Simulation summary

tetragonal Na$_{2}$HgO$_{2}$(001)/hexagonal WSe$_{2}$(0001); r²SCAN+rVV10; work of separation (WoS): 0.31 J/m^2; minimum interfacial distance: 3.07 Å; dipole potential step across the interface: -0.44 eV
cubic PrCd(100)/cubic Na(110); r²SCAN+rVV10; work of separation (WoS): 1.09 J/m^2; minimum interfacial distance: 3.01 Å; ΔΦ (PrCd relative to Na): 1.07 eV